1. GaV₂C in P6₃/mmc, hexagonal: PBEsol, fully quasi-harmonic PBEsol orientation-averaged coefficient of linear thermal expansion α at room temperature in the full quasiharmonic approximation 7.4 ×10⁻⁶ K⁻¹
2. ThAlF₇ in P2₁, monoclinic: r2SCAN net magnetic moment μ 0.00 μ_B/atom